r²SCAN gives W on Hf's site next to a vacancy of Hf in monoclinic HfO2 in P21/c (charge -2) (remark: such values missed their lab check, which had only other elements) an initial-state Hf 4f binding-energy shift from the perfect crystal (one atom 3.6 Å from the defect's centre) of -0.73 eV, an initial-state Hf 4f binding-energy shift from the perfect crystal (one atom 4.3 Å from the defect's centre, the lower in value of 2 sorts there) of -0.72 eV, an initial-state Hf 4f binding-energy shift from the perfect crystal (one atom 4.3 Å from the defect's centre, the higher in value of 2 sorts there) of -0.54 eV and an initial-state Hf 4f binding-energy shift from the perfect crystal (one atom 4.5 Å from the defect's centre) of -0.46 eV.